At the RPBE//rev-vdW-DF2 level, NH2* on Al-terminated θ-CuAl2(001) (in-plane cell area 1.46 nm²) (remark: not checked against measurements; the surface itself rearranges; at best metastable in rev-vdW-DF2; may be far too high, as forms that rebuild the surface were set aside) shows a mean formation energy per adsorbate (14.4 per nm², against NH3(g) and H2(g)) of -0.08 eV.
At the PBEsol ΔSCF on r²SCAN+rVV10 geometries level, a Cl atom (bonded to 3 Cu of the surface; one of 2 alike) of the adsorbed product of the step MoO2Cl* → MoO2* + Cl* (earlier: MoO2Cl2 dissociates at its bond to Cl) on bare (111)-oriented copper surface (1.14 nm⁻² coverage) (remark: its lab check passed, but had no case like this; the product may have lower forms) shows a core-level Cl 2p3/2 binding energy (from the Fermi level, calibrated to one measured line) of 198.30 eV.
According to LC-ωPBE-D3(BJ)/SMD//B3LYP-D4, the aqueous cleavage of the Si-O bond of Si(OH)2-O in the ring Si(OH)2O(Si(OH)2O)3 (a cluster model of SiO2) by HF2⁻ (explicit solvation by 3 further H2O, 1 mol dm⁻³ etchant, by an associative mechanism) (remark: this method missed its lab check; the change with temperature is unreliable) has a log10 of the Eyring rate per bond in s⁻¹ (80 °C, 1 mol/L of etchant) of 5.0.
According to r²SCAN-D4//ωB97X-D3(BJ), the gas-phase ion-pair formation e⁻ + AsH(NHMe)2 → As(NHMe)2⁺ + H⁻ + e⁻ (remark: not checked against measurements) has a thermochemical threshold energy at 0 K of 8.02 eV.
At the r²SCAN+rVV10 level, V single atom on freestanding 1H-MoS2 (monolayer) with a 21.8° tilt grain boundary of 5-7 dislocation cores and S-S bonds (adsorption minimum, periodically repeated 120-atom sheet) (remark: the cell has a second, opposite boundary) shows a highest filled level relative to the vacuum (on the atom's side) of -5.42 eV and a lowest empty level relative to the vacuum (on the atom's side) of -5.36 eV.
According to ωB97M-V//ωB97X-D3(BJ), gaseous N2F2 (name: difluorodiazene) has a F 2p share of the orbital emptied by vertical ionization of 40 %, a N 2p share of the orbital emptied by vertical ionization of 35 %, a N 2s share of the orbital emptied by vertical ionization of 25 % and a root-mean-square radius of the orbital emptied by vertical ionization of 1.4 Å.
At the HSE06 on r²SCAN geometries level, an O atom (bonded to 3 In and 1 Ga; 2.43 Å from the defect) at interstitial H (charge -1; as H on metal; nearest metals Ga at 1.8 Å, In at 1.9 Å, In at 2.7 Å, Ga at 2.9 Å and Ga at 3.4 Å) in a-InGaO (In:Ga = 1:2) (remark: such values missed their lab check; a learned potential made the glass; usually not the lowest form at this charge) shows a quadrupole coupling C_Q of ¹⁷O of 1.64 MHz.
According to r2SCAN meta-GGA, an O atom (bonded to 1 In and 2 Ga; 3.04 Å from the defect) at an O vacancy (charge 0; the missing O was bonded to 3 In; nearest metals In at 1.7 Å, In at 2.1 Å, In at 2.4 Å, Ga at 2.9 Å and Ga at 3.5 Å) in InGaZnO4 (amorphous, quench rate = 3 K/ps) (remark: such values missed their lab check; a learned potential made the glass) has a quadrupole coupling C_Q of ¹⁷O of 2.50 MHz and a field-gradient asymmetry η of 0.14.
At the r²SCAN with HSE06 band edges level, Sb substituting for Si in beta-silicon carbide (each chemical potential set to the energy per atom of the pure element) (remark: not checked against measurements) shows a formation energy with Fermi level in mid gap of 3.12 eV and a most stable charge with Fermi level in mid gap of 1 e.
According to ωB97M-V//ωB97X-D3(BJ), gas-phase bond cleavage in SiOI2⁻ yielding SiI2 + O⁻ (remark: not checked against measurements) has a dissociation energy at 0 K of 6.11 eV.
At the r²SCAN + spin-orbit coupling + Boltzmann transport with a constant mean free path level, ZrBi in Cmcm (relaxed using the r2SCAN functional, a the shortest axis and c the longest) (remark: not checked against measurements) shows a transverse orbital magnetoresistance Δρ/ρ (averaged over three axes, with field times mean free path at 100 T nm) of 2.8 %, a transverse orbital magnetoresistance Δρ/ρ (averaged over three axes, with field times mean free path at 1000 T nm) of 84 %, a longitudinal orbital magnetoresistance Δρ/ρ (averaged over three axes, with field times mean free path at 100 T nm) of 0.44 % and a longitudinal orbital magnetoresistance Δρ/ρ (averaged over three axes, with field times mean free path at 1000 T nm) of 8.1 %.
According to r²SCAN ΔSCF, a Ga atom (with a share of the trapped electrons; neighbours O at 1.88, 1.89 and 1.92 Å; nearest metal Ga at 2.59 Å; 1.58 Å from the defect) at an O vacancy (charge 0; the missing O was bonded to 2 Ga and 2 Zn; nearest metals Ga at 1.4 Å, Ga at 1.6 Å, Zn at 2.1 Å, Zn at 2.6 Å and Ga at 3.4 Å) in a-GaZnO (Ga:Zn = 2:1) (remark: not checked against measurements; a learned potential made the glass) has a core-level Ga 2p binding-energy shift (relative to its element's mean in the defect-free film) of -0.45 eV.
According to r²SCAN+rVV10 on rescaled rev-vdW-DF2 geometries, N substituting for one Mo atom at a depth of 3.1 Å in Si-terminated tetragonal MoSi2(112) (N does not stay on-site when relaxed) (remark: the same calculation in rev-vdW-DF2 missed its lab check on pure metals) has a substitution energy (N taken from gaseous NH3 minus 3/2 H2, Mo returned to solid Mo) of 4.03 eV and a segregation energy (from the like site 5.0 Å deep, negative if this site is favored) of -1.28 eV.
According to r2SCAN meta-GGA, an O atom (bonded to 1 Ga and 2 Zn; to 1 In, 1 Ga and 2 Zn without the defect; 2.58 Å from the defect) at interstitial H (charge -1; as H on metal; nearest metals Ga at 1.6 Å, Zn at 1.9 Å, Ga at 2.5 Å, Zn at 3.2 Å and Zn at 3.5 Å) in In-Ga-Zn oxide (amorphous, 1:3:6 metal atomic ratio) (remark: not checked against measurements; a learned potential made the glass; usually not the lowest form at this charge; without the cell's charged background, about 0.2 eV higher per unit of positive charge; with the core hole its sign may differ) has an initial-state O 1s binding-energy shift (relative to its element's mean in the defect-free film) of -0.16 eV and an initial-state O 1s binding-energy shift (relative to the same atom without the defect) of -0.19 eV.
At the optB88-vdW//rev-vdW-DF2 level, NH/Ru(10-11) (in-plane cell area 0.93 nm²) (remark: at best metastable in rev-vdW-DF2; lies above a mixture of thinner and denser layers in rev-vdW-DF2) shows a mean formation energy per adsorbate (14.0 per nm², against NH3(g) and H2(g)) of 0.08 eV.
At the r2SCAN meta-GGA level, Ta on Hf's site in HfO2 in Pca21 (remark: the spin is unsure) shows a unpaired electrons (charge +1) of 0.0, a unpaired electrons (charge 0) of 1, a unpaired electrons (charge -1) of 2, a unpaired electrons (charge -3) of 0.0, a unpaired electrons (charge -5) of 0.0 and a local moment on the Ta atom (charge 0, in its PAW sphere) of 0.67 μB.
According to ωB97M-V//ωB97X-D3(BJ), the gas-phase dissociative ionization e⁻ + HfCp(NMe2)3 → HfCp(NMe2)2 + NMe2⁺ + 2 e⁻ (remark: not checked against measurements; a ground state's spin is unsure; the ion is taken intact, though it has a lower isomer) has a thermochemical threshold energy at 0 K of 12.74 eV.
According to ωB97M-V//ωB97X-D3(BJ), gaseous pyrimidine (remark: not checked against measurements) has an adiabatic ionization energy (the cation is rearranged) of 9.33 eV.
According to HSE06 on r²SCAN geometries, Cs_i in a-SiCN:H ([H] = 39 at.%) (q = +1, cell-to-cell mean) (remark: not checked against measurements; the glass is a bond-switching model) has a barrier to migrate 10 Å from its lowest site of 1.03 eV.
According to TASK, an O vacancy near the interface of amorphous Al2O3 on amorphous InGaZnO4 (0.7 Å into the amorphous InGaZnO4 from interface 2, at a site bonded to 1 Al + 1 Ga + 1 In) (remark: one site in one model; the glass itself may hold the carrier; not converged with the cell's size; a lower structure may be missing; the same calculation in HSE06 missed its lab check) has a transition level above valence band of amorphous InGaZnO4 (+2/0) of 2.21 eV.
At the GGA-PBEsol level, the band of the torsion of OH bonded to Ge (one mode per cell) at the reacting site after the step O-H* + Hf(NMe2)4 → O-Hf(NMe2)3* + HNMe2 on OH/H-terminated Ge(100)-(2×1) (one of each per dimer, all OH on the same side of the dimer row) (in-plane cell area of 1.3 nm²) (remark: not checked against measurements; the product may have lower forms; rough, from few k-points) shows an infrared intensity (per cell, summed over both in-plane directions) of 59 km/mol.
At the RPBE//rev-vdW-DF2 level, the reaction CoCl* → Co* + Cl* on Co/Si-terminated CoSi(100) precovered with 15.4 Si per nm² (in-plane cell area 1.17 nm²) (remark: this method puts whole depositions too far uphill; the surface itself rearranges; the layer rearranges into a higher form than its reference, and a lower one may exist) shows a reaction energy (each species adsorbed separately) of -1.22 eV.
According to rev-vdW-DF2, the CH3N(C)CH2C adsorbate on the Al/Co-terminated CoAl(110) facet has a net Bader charge on the adsorbate of -1.36 e, a work function change on adsorption (one adsorbate per 0.91 nm²) of -1.17 eV and a highest harmonic wavenumber of the adsorbate of 3043 cm-1.
At the r²SCAN on r²SCAN+rVV10 geometries level, a t-Hf0.5Zr0.5O2 (112) slab in vacuum (P42/nmc, 8 cation layers) (3 NH3 adsorbed on each side of the slab per 37 Å² cell, Hf and Zr on alternating planes, indexed to a 3.6 × 3.6 × 5.2 Å bulk cell) (remark: not checked against measurements; it may have no barrier to the lower form; rough, as the bare film leaves this phase; only metastable) shows an energy change from the bare film (per NH3 taken up, negative if favorable) of -0.830 eV.